Calculated properties

crystal  space group  system  method  result
InB3Al4N8  R3m  -  PBEsol  directional harmonic mean hole mass ⟨1/m_h*⟩⁻¹ 0.680 mₑ
GeS2  I-42d, tetragonal  -1% biaxial strain in the (100) plane  PBEsol+D3(BJ)  directional harmonic mean hole mass ⟨1/m_h*⟩⁻¹ 0.481 mₑ; strain-induced change in total energy 1.027 meV per atom; average in-plane stress (tensile positive) -0.781 GPa